DFT results

Ti$_5$Co$_6$Ni (Immm, no. 71) (sheared by +1.5% between the [010] and [100] axes) was studied in r²SCAN, where its nearest-neighbor distance averaged over all atoms equals 2.452 Å, its shortest Co–neighbor distance in the first coordination shell equals 2.410 Å and its maximum distance from Co to its first-shell neighbors equals 2.914 Å.

Mg$_2$Mn$_2$S$_3$Te (Cm, no. 8) (spiral order, spins rotating in 120° steps) was studied in GGA-PBEsol, where its nearest-neighbor distance averaged over all atoms equals 2.452 Å.

Al$_4$GaP$_5$ (I$\bar{4}$, no. 82) (fixed Al$_4$GaAs$_5$ cell) was studied in r²SCAN, where its nearest-neighbor distance averaged over all atoms equals 2.456 Å and its mean P-site bond distance (CN = 4) equals 2.458 Å.

KHg$_4$Bi$_3$ (P4/mmm, no. 123) ((001) plane strained biaxially by -4.5%, remaining dimensions unchanged) was studied in r²SCAN, where its nearest-neighbor distance averaged over all atoms equals 3.034 Å, its shortest Hg–neighbor distance in the first coordination shell equals 2.911 Å and its maximum distance from Hg to its first-shell neighbors equals 3.126 Å.

Within r²SCAN, PtIn2GeO6 (R3) (+3.6% uniaxial strain along [0001], other dimensions held) is found to have a nearest-neighbor distance averaged over all atoms of 2.022 Å, a shortest Ge–neighbor distance in the first coordination shell of 1.922 Å and a maximum distance from Ge to its first-shell neighbors of 2.003 Å.

Within r²SCAN, HfCu$_4$Zn (F$\bar{4}$3m, no. 216) (-1.5% strain along the [110] axis, no transverse cell relaxation) is found to have a nearest-neighbor distance averaged over all atoms of 2.529 Å, a shortest Hf–neighbor distance in the first coordination shell of 2.810 Å and a maximum distance from Hf to its first-shell neighbors of 2.959 Å.

Within GGA-PBEsol, MnTi$_2$Se$_4$ (C2/m, no. 12) (spiral order, spins rotating in 120° steps) is found to have a nearest-neighbor distance averaged over all atoms of 2.533 Å.

Within r²SCAN, Au$_4$Ni (I4/mmm, no. 139) (fixed Pd$_4$Ni cell) is found to have a nearest-neighbor distance averaged over all atoms of 2.624 Å and a mean Au-site bond distance (CN = 12) of 2.745 Å.

Ti$_2$Cu$_3$Ag$_3$ (Pmm2, no. 25) ((001) plane strained biaxially by +2.4%, remaining dimensions unchanged) was studied in r²SCAN, where its nearest-neighbor distance averaged over all atoms equals 2.695 Å, its shortest Ti–neighbor distance in the first coordination shell equals 2.710 Å and its maximum distance from Ti to its first-shell neighbors equals 2.921 Å.

InAl$_3$AsPSb$_2$ (I2$_1$2$_1$2$_1$, no. 24) (fixed InGa$_3$AsPSb$_2$ cell) was studied in r²SCAN, where its nearest-neighbor distance averaged over all atoms equals 2.529 Å and its mean Al-site bond distance (CN = 4) equals 2.578 Å.

C$_4$H$_6$O$_2$Se$_2$ (P$\bar{1}$, no. 2) (fixed C$_4$H$_6$O$_2$S$_2$ cell) was studied in r2SCAN+D3(BJ), where its nearest-neighbor distance averaged over all atoms equals 1.224 Å and its average distance from the Se site to its first coordination shell equals 1.966 Å.

Within GGA-PBEsol, NaCdCl$_3$ (R$\bar{3}$, no. 148) (fixed NaCdBr$_3$ cell) is found to have a nearest-neighbor distance averaged over all atoms of 2.731 Å and a mean Cl-site bond distance (CN = 4) of 2.874 Å.

TaMo$_3$O$_8$ (R$\bar{3}$, no. 148) (fixed TaRu$_3$O$_8$ cell) was studied in r²SCAN, where its nearest-neighbor distance averaged over all atoms equals 1.984 Å and its mean Mo-site bond distance (CN = 6) equals 2.014 Å.

Within GGA-PBEsol, full-Heusler Co$_2$FeAl ((110) plane strained biaxially by +2.4%, remaining dimensions unchanged) is found to have a nearest-neighbor distance averaged over all atoms of 2.454 Å, a shortest Al–neighbor distance in the first coordination shell of 2.457 Å and a maximum distance from Al to its first-shell neighbors of 2.492 Å.

Hf$_2$VSe$_4$Te$_2$ (P3m1, no. 156) (fixed Mo$_2$VSe$_4$Te$_2$ cell) was studied in rev-vdW-DF2, where its nearest-neighbor distance averaged over all atoms equals 2.641 Å and its mean Hf-site bond distance (CN = 6) equals 2.626 Å.

Within HSE, K$_2$HgSiSe$_4$ (I$\bar{4}$2m, no. 121) (fixed K$_2$HgGeSe$_4$ cell) is found to have a nearest-neighbor distance averaged over all atoms of 2.622 Å and a mean Si-site bond distance (CN = 4) of 2.299 Å.

CdScPS (R3m, no. 160) (fixed CdInPS cell) was studied in HSE, where its nearest-neighbor distance averaged over all atoms equals 2.504 Å and its mean Sc-site bond distance (CN = 4) equals 2.525 Å.

KSrCO$_3$F (P$\bar{6}$m2, no. 187) ((0001) plane strained biaxially by -3%, remaining dimensions unchanged) was studied in GGA-PBEsol, where its nearest-neighbor distance averaged over all atoms equals 1.819 Å, its shortest F–neighbor distance in the first coordination shell equals 2.347 Å and its maximum distance from F to its first-shell neighbors equals 2.347 Å.

InAl$_3$P$_4$ (Fmmm, no. 69) (fixed InAl$_3$As$_4$ cell) was studied in GGA-PBEsol, where its nearest-neighbor distance averaged over all atoms equals 2.624 Å and its mean P-site bond distance (CN = 6) equals 2.688 Å.

Within GGA-PBEsol, Fe$_2$BC$_3$ (Fmm2, no. 42) (fixed Ru$_2$BC$_3$ cell) is found to have a nearest-neighbor distance averaged over all atoms of 1.756 Å and a mean Fe-site bond distance (CN = 4) of 2.267 Å.

Within HSE, CdAl$_2$O$_4$ (Imma, no. 74) ((001) plane strained biaxially by +4.5%, remaining dimensions unchanged) is found to have a nearest-neighbor distance averaged over all atoms of 1.924 Å, a shortest Al–neighbor distance in the first coordination shell of 1.832 Å and a maximum distance from Al to its first-shell neighbors of 2.142 Å.

Within GGA-PBEsol, MnBPb (P21/m) (spins 90° spiral) is found to have a nearest-neighbor distance averaged over all atoms of 2.197 Å.

Y2CuGe6 (Amm2) (+2% uniaxial strain along [010], other dimensions held) was studied in r²SCAN, where its nearest-neighbor distance averaged over all atoms equals 2.558 Å, its shortest Ge–neighbor distance in the first coordination shell equals 2.320 Å and its maximum distance from Ge to its first-shell neighbors equals 2.539 Å.

Within HSE, InI (Fm$\bar{3}$m, no. 225) (fixed InAt cell) is found to have a nearest-neighbor distance averaged over all atoms of 3.559 Å and a mean I-site bond distance (CN = 6) of 3.559 Å.